Computed values

| Compound | Symmetry | System | Theory | Result |
|---|---|---|---|---|
| Rh2ZrIn | Fm-3m | - | r²SCAN | average rhodium spin moment with its induced spin polarisation included 0.22 Bohr magnetons |
| Cs2AgCu2F7 | #139 | - | r²SCAN | volume 16.0 Å³ per atom |
| MnGeO | P1 | - | r²SCAN | mean Mn Bader volume 10.9 Å^3; mean Ge Bader volume 20.9 Å^3; mean O Bader volume 12.6 Å^3 |
| Ce2NbReN6 | P21/c | - | r²SCAN | Re(ε) at 633 nm 8.7; imaginary part of the dielectric function at 633 nm 14 |
| CsCdVCl6 | #5 | - | r²SCAN+U+rVV10 shifted to the HSE06 gap | n (λ = 589 nm, E at 18° to c) 1.71; 589 nm refractive index along an indicatrix axis inclined at 18° to a 1.73; refractive index nb at 589 nm 1.74 |
| Ba6Y2PtRu3O18 | #156 | 99Ru Mössbauer effect | r²SCAN | mean isomer shift δ with respect to metallic ruthenium -0.03 mm/s |
| Na3La2PrTe6 | #12 | - | r²SCAN+rVV10 | me* (DOS) 1.2 m_e; electron effective density of states (Nc) at 300 K 3.4e+19 cm⁻³; energy offset of the second conduction band from the first 0.23 eV; valence-band hole effective mass 0.94 m_e; m*_DOS,h 2.6 m_e; hole effective density of states (Nv) at 300 K 1.1e+20 cm⁻³ |
| Ba2PH | P21/c | - | r²SCAN+rVV10 shifted to the HSE06 gap | 589 nm refractive index along an indicatrix axis inclined at 30° to a 3.00; refractive index nb at 589 nm 3.22; n (λ = 589 nm, E at 44° to c) 3.27 |